Ru(acac)(CO) adsorbed on Ru(0001), acac: acetylacetonate by rev-vdW-DF2 → q<sub>Bader</sub>(ads) -0.34 e, ΔΦ<sub>ads</sub> at an area of 1.59 nm² per adsorbate -0.80 eV, highest harmonic wavenumber of the adsorbate 3120 cm-1
CH<sub>3</sub>C(O)<sub>2</sub>N adsorbate on Cu(111) by rev-vdW-DF2 (remark: some starts fell apart, so it may be short-lived) → q<sub>Bader</sub>(ads) -1.81 e, ΔΦ<sub>ads</sub> at an area of 0.9 nm² per adsorbate 0.01 eV, highest harmonic wavenumber of the adsorbate 3048 cm-1